Simulation summary

* VWP2 (P-3m1): r2SCAN mean Bader charge on vanadium atoms 1.16 e, mean Bader charge on tungsten atoms 0.98 e, mean Bader charge on phosphorus atoms -1.07 e
* BaRh4S8 (C2/m): r2SCAN mean Bader charge on barium atoms 1.48 e, mean Bader charge on rhodium atoms 0.61 e, mean Bader charge on sulfur atoms -0.49 e
* Al$_4$Au$_4$Ca$_3$ (Immm, No. 71): r2SCAN mean Bader charge on calcium atoms 1.40 e, mean Bader charge on gold atoms -2.51 e, mean Bader charge on aluminum atoms 1.46 e
* Ir$_3$Se$_8$ (R-3, No. 148): r2SCAN mean Bader charge on iridium atoms 0.21 e, mean Bader charge on selenium atoms -0.08 e
* Ga$_2$RuMg (P2$_1$/c, No. 14): r2SCAN mean Bader charge on magnesium atoms 1.58 e, mean Bader charge on ruthenium atoms -1.49 e, mean Bader charge on gallium atoms -0.04 e
* Ir$_2$Co$_3$ (R-3m, No. 166): r2SCAN mean Bader charge on cobalt atoms 0.27 e, mean Bader charge on iridium atoms -0.40 e
* Zn$_2$CeCsBr$_8$ (R-3, No. 148): r²SCAN+U mean Bader charge on cesium atoms 0.89 e, mean Bader charge on cerium atoms 2.02 e, mean Bader charge on zinc atoms 1.03 e, mean Bader charge on bromine atoms -0.62 e
* InAu$_2$Mg$_2$ (P4/mbm, No. 127): r2SCAN mean Bader charge on magnesium atoms 1.61 e, mean Bader charge on gold atoms -1.66 e, mean Bader charge on indium atoms 0.10 e
* Sn$_3$Cu$_2$Cl$_8$ (C2/m, No. 12): r²SCAN+rVV10 mean Bader charge on copper atoms 0.65 e, mean Bader charge on tin atoms 1.33 e, mean Bader charge on chlorine atoms -0.66 e
* UKCsSe$_4$ (Cmcm, No. 63): r²SCAN+rVV10 mean Bader charge on cesium atoms 0.80 e, mean Bader charge on potassium atoms 0.86 e, mean Bader charge on uranium atoms 1.96 e, mean Bader charge on selenium atoms -0.90 e
* Al$_8$Fe$_4$Eu (I4/mmm, No. 139): r2SCAN mean Bader charge on europium atoms 1.16 e, mean Bader charge on iron atoms -1.65 e, mean Bader charge on aluminum atoms 0.68 e
* La$_2$LiCsS$_4$ (Cmcm, No. 63): r²SCAN+rVV10 mean Bader charge on cesium atoms 0.80 e, mean Bader charge on lithium atoms 0.87 e, mean Bader charge on lanthanum atoms 1.92 e, mean Bader charge on sulfur atoms -1.38 e
* AuCuRb$_2$Br$_6$ (I4/mmm, No. 139): r²SCAN+rVV10 mean Bader charge on rubidium atoms 0.88 e, mean Bader charge on copper atoms 0.67 e, mean Bader charge on gold atoms 0.47 e, mean Bader charge on bromine atoms -0.48 e
* Th$_3$B$_2$C$_3$ (P2/m, No. 10): r2SCAN mean Bader charge on thorium atoms 2.06 e, mean Bader charge on boron atoms 0.24 e, mean Bader charge on carbon atoms -2.22 e
* CuNiTiMg (F-43m, No. 216): r2SCAN mean Bader charge on magnesium atoms 1.57 e, mean Bader charge on titanium atoms 1.29 e, mean Bader charge on nickel atoms -1.56 e, mean Bader charge on copper atoms -1.30 e
* PbFr$_2$Cl$_6$ (Fm-3m, No. 225): r²SCAN+rVV10 mean Bader charge on francium atoms 0.89 e, mean Bader charge on lead atoms 1.75 e, mean Bader charge on chlorine atoms -0.59 e
* CrHfSi (Pnma, No. 62): r2SCAN mean Bader charge on hafnium atoms 1.41 e, mean Bader charge on chromium atoms 0.28 e, mean Bader charge on silicon atoms -1.68 e
* Co$_3$Sr$_2$ (P-3m1, No. 164): r²SCAN+rVV10 mean Bader charge on cobalt atoms -0.53 e
* Ni8Ge2As (C2/m): r2SCAN mean Bader charge on nickel atoms -0.01 e, mean Bader charge on germanium atoms 0.13 e, mean Bader charge on arsenic atoms -0.20 e
* Co$_2$PbCsBr$_8$ (R-3, No. 148): r²SCAN+U+rVV10 mean Bader charge on cesium atoms 0.87 e, mean Bader charge on lead atoms 1.28 e, mean Bader charge on cobalt atoms 1.08 e, mean Bader charge on bromine atoms -0.54 e
* γ-orthorhombic B: r2SCAN mean Bader charge on boron atoms 0.00 e
* Fe$_2$Mo$_4$Si$_5$ (Ibam, No. 72): r2SCAN mean Bader charge on molybdenum atoms 0.31 e, mean Bader charge on iron atoms 0.10 e, mean Bader charge on silicon atoms -0.29 e
* Au$_2$Cu$_3$Pd (Cmmm, No. 65): r2SCAN mean Bader charge on palladium atoms -0.25 e, mean Bader charge on copper atoms 0.32 e, mean Bader charge on gold atoms -0.36 e
* Sn$_2$PbCaCl$_8$ (P-1, No. 2): r²SCAN+rVV10 mean Bader charge on calcium atoms 1.61 e, mean Bader charge on lead atoms 1.36 e, mean Bader charge on tin atoms 1.36 e, mean Bader charge on chlorine atoms -0.71 e
* Ni$_7$As$_2$Te (I4/mmm, No. 139): r2SCAN mean Bader charge on nickel atoms 0.09 e, mean Bader charge on arsenic atoms -0.28 e, mean Bader charge on tellurium atoms -0.04 e
* Zn2GeF8 (C2/m): r2SCAN mean Bader charge on zinc atoms 1.55 e, mean Bader charge on germanium atoms 2.83 e, mean Bader charge on fluorine atoms -0.74 e
* C$_{10}$H$_{12}$N$_2$O (P-1, No. 2): r²SCAN+rVV10 mean Bader charge on carbon atoms 0.19 e, mean Bader charge on hydrogen atoms 0.08 e, mean Bader charge on oxygen atoms -1.25 e, mean Bader charge on nitrogen atoms -0.84 e
* Sr$_4$SiAs$_4$ (P4$_2$/nmc, No. 137): r²SCAN+rVV10 mean Bader charge on strontium atoms 1.43 e, mean Bader charge on silicon atoms 0.87 e, mean Bader charge on arsenic atoms -1.64 e
* HgSeHBr (Cm, No. 8): r²SCAN+rVV10 mean Bader charge on mercury atoms 0.54 e, mean Bader charge on hydrogen atoms 0.01 e, mean Bader charge on selenium atoms -0.10 e, mean Bader charge on bromine atoms -0.45 e
* Ba3AgFe2O9 (P-3m1): r²SCAN+U mean Bader charge on silver atoms 1.27 e, mean Bader charge on barium atoms 1.60 e, mean Bader charge on iron atoms 1.92 e, mean Bader charge on oxygen atoms -1.10 e
* Cs2RbGdF6 (P21/c): r2SCAN mean Bader charge on cesium atoms 0.92 e, mean Bader charge on rubidium atoms 0.90 e, mean Bader charge on gadolinium atoms 2.30 e, mean Bader charge on fluorine atoms -0.84 e
* Au$_2$RuLa$_8$ (C2/m, No. 12): r2SCAN mean Bader charge on lanthanum atoms 0.75 e, mean Bader charge on ruthenium atoms -1.99 e, mean Bader charge on gold atoms -2.02 e